First-principles data

1. rhombohedral zinc tin selenide Zn$_{3}$SnSe$_{5}$ in R3m: r2SCAN+rVV10 formation energy -0.66 eV/atom
2. orthorhombic indium tin oxide In$_{2}$SnO$_{4}$ in Pbca: r2SCAN+rVV10 formation energy -1.73 eV/atom